| Compound | Case | Theory | Result |
|---|---|---|---|
| second transition state in the aqueous cleavage of the Ti-N bond of Ti(OH)3-NHTi(OH)3 (a cluster model of the oxidised surface of a nitride of Ti) by H2PO4⁻ | 3 further explicit waters, etchant at 1 mol/L, a path on which the metal first binds the new group; at this point: Ti-O forms | ωB97M-V/SMD//B3LYP-D4 | Ti-N WBO (bond to leaving group) 0.35; IAO charge on the central Ti atom 1.48 e; IAO-derived partial atomic charge on the N being displaced -0.93 e; Wiberg index of the developing Ti···O bond 0.09 |
| intermediate in the aqueous cleavage of the Ti-N bond of Ti(OOH)(OH)2-NHTi(OH)3 (a cluster model of titanium nitride in peroxide) by HF2⁻ | 3 further explicit waters, etchant at 1 mol/L, a path on which the metal first binds the new group; at this point: with the bond whole and a new group other than water on the metal | ωB97M-V/SMD//B3LYP-D4 | Ti-N WBO (bond to leaving group) 0.56; IAO charge on the central Ti atom 1.52 e; IAO-derived partial atomic charge on the N being displaced -0.94 e; bond order (Wiberg) of the new Ti–F linkage 0.74 |